We ran DFT (r2SCAN) on the Al_B-Si_B complex in h-BN (No. 194) (at the experimental lattice parameters, charge state -1) (remark: such values missed their lab check, which had only other elements) and found that its defect-induced change in the 1s binding energy of one boron atom 3.8 Å from the center of the defect (initial-state model, relative to the perfect crystal) is 0.28 eV.